DFT results

Sc2Ti3Ge4 (P21/c) by DFT-r2SCAN → bulk elastic modulus 112 GPa
tetragonal RuNi (P4/mmm, no. 123) by DFT-r2SCAN → lowest antisite pair formation energy -0.16 eV
hexagonal Ti3Si (P63/mmc, no. 194) by DFT-r2SCAN → density ρ 4.61 g/cm^3, ΔE vs. competing phases 59 meV atom⁻¹, energy of cohesion 5.16 eV atom⁻¹, Fermi-level density of states 0.82 per eV per atom
orthorhombic VTbO3 by r²SCAN+rVV10 → bulk elastic modulus 208 GPa
orthorhombic Al6Sr5O14 (Cmc21, no. 36) by DFT-HSE06 → magnetic moment 0.0 Bohr magnetons per atom
orthorhombic Mo3Nd2O12 (Pbcn, no. 60) by DFT-r2SCAN → heat of formation -2.7 eV atom⁻¹
LuInO3 (P63cm), (11-20) surface by DFT-r2SCAN (remark: with the H2O split) → E_ads(H2O) on a metal or metalloid ion -1.83 eV, ΔΔE_ads(H2O − NH3) at a metal/metalloid ion site -0.76 eV
rhombohedral PtRh2Sm (R-3m, no. 166) by DFT-r2SCAN → density ρ 12.85 g/cm^3, ΔE vs. competing phases -15 meV atom⁻¹, Fermi-level density of states 0.47 per eV per atom
ScNi2 (Fd-3m), (100) surface, no spin by DFT-r2SCAN → surface energy γ 2.0 J/m^2
orthorhombic GaZnAgTe3 (C2221, no. 20) by DD-RSH-CAM with spin-orbit coupling → calculated energy by which the lowest direct gap exceeds the band gap with the DD-RSH-CAM functional 0.00 eV
Ti4C3N (Pm-3m) by DFT-r2SCAN → V/N 10 A^3/atom
tetragonal Ta2BaK2O7 (I4/mmm, no. 139) by DFT-r2SCAN → density ρ 6.48 g/cm^3, ΔE vs. competing phases -33 meV atom⁻¹, energy of cohesion 6.29 eV atom⁻¹
hexagonal Ga3Ho (P63/mmc, no. 194) by DFT-r2SCAN → lowest antisite pair formation energy 2.53 eV
cubic Ru4VSi3 (Im-3m, no. 229), (110) surface, slab: large by DFT-r2SCAN → hydrogen adsorption energy calculated with the r²SCAN functional -0.715 eV
Rb2ZnAlF7 (Imma) by DFT-r2SCAN → magnetic moment 0.0 Bohr magnetons per atom
hexagonal ReNa2O3 (P63/mcm, no. 193) by DFT-HSE06 → calculated Eg 2.9 eV